First-principles data

* Ni$_{3}$Sb$_{2}$ (Ibam): DFT (r2SCAN) mean Bader charge (Ni) -0.14 e, mean Bader charge (Sb) 0.20 e
* Mg$_{2}$AlSi (P2$_{1}$/m): DFT (r2SCAN) (remark: metallic, and in good metals electrons carry most of the heat) bulk over shear modulus 1.70, longitudinal sound speed 6.65 km/s, transverse sound speed 3.81 km/s, mean sound speed 4.24 km/s, Debye temperature 473 K, minimum lattice thermal conductivity 1.1 W/(m K)
* Hf4Ti2Ga3C3 (C2/c): DFT (r2SCAN) electrons per atom (filled shells, Hf 5d) 2.9, electrons per atom (filled shells, Ti 3d) 2.8, band centre from the Fermi level (filled shells, Ti 3d) -2.20 eV, electrons per atom (filled shells, Ga 4s) 1.2, band centre from the Fermi level (filled shells, Ga 4s) -6.01 eV, electrons per atom (filled shells, Ga 4p) 2.3
* Ca$_{3}$Mg$_{7}$Ga$_{4}$ (C2/m): DFT (r2SCAN) width of hyperbolic range 0.00 eV, mean interband ε2 from 800 to 2500 nm 44